First-principles data

Sn₅Mn₃Br₁₆ in Cm, no. 8; r2SCAN+U+rVV10; formation energy relative to the convex hull: 49 meV per atom; density ρ: 4.36 g/cc; ΔH_f (incl. SOC): -0.934 eV atom⁻¹